r²SCAN+rVV10 run on Ge3SbTe4I in P3m1, #156 finished: density = 5.96 g/cm³, cohesive energy = 3.03 eV/atom